DFT results

Task: estimate the PET-OMat-S (machine-learned potential) result for Zr2VRu3Si3 (Amm2) (remark: without LO-TO splitting).
Answer: ω_max(Γ) 418 cm⁻¹